Simulation summary

## orthorhombic AgK2P in Cmcm, absolute temperature 300 K
r²SCAN+rVV10 results
cubic forces at classical thermal displacements percent of harmonic: 25
four phonon percent of heat carrying phonons scattering: 12
tunnelling percent of conductivity: 6

## trigonal BaO6PtRu in P312, absolute temperature 300 K
r2SCAN results
frequency below which heat is carried in 100 nm grains (50%): 68 cm-1
frequency below which heat is carried in 100 nm grains (90%): 183 cm-1

## AgMg2InSe4 in I-42m
r²SCAN+rVV10 and r²SCAN results
strongest infrared line: 282 cm-1
strongest infrared line's intensity: 432 km/mol
total infrared intensity: 1692 km/mol
highest polar longitudinal frequency: 317 cm-1

## hexagonal Al9BaNi2 in P6/mmm
r2SCAN results
vibrational free energy (50 K): 42 meV/atom
vibrational free energy (100 K): 39 meV/atom
vibrational free energy (200 K): 26 meV/atom
vibrational free energy (298 K): 3 meV/atom
vibrational free energy (600 K): -110 meV/atom
vibrational free energy (1000 K): -317 meV/atom

## Nd2CoMnO6 in P21/c, at 300 K
r²SCAN+U results
frequency below which heat is carried (50%): 55 cm-1
frequency below which heat is carried (90%): 188 cm-1

## orthorhombic AlCa3Sb3 in Pnma
r²SCAN+rVV10 results
highest phonon frequency: 308 cm-1
mean phonon frequency: 147 cm-1
Debye temperature of the mean phonon frequency: 282 K
widest phonon gap: 31 cm-1
zero point energy: 27.3 meV/atom
isochoric specific heat at 298 K: 0.324 J/(g K)

## cubic AuIr5S8 in F-43m
r2SCAN results
magnetic moment: 0.1 μB per atom

## monoclinic AgF4Sr in C2/m, absolute temperature 300 K
r2SCAN results
frequency below which heat is carried in 100 nm grains (50%): 61 cm-1
frequency below which heat is carried in 100 nm grains (90%): 229 cm-1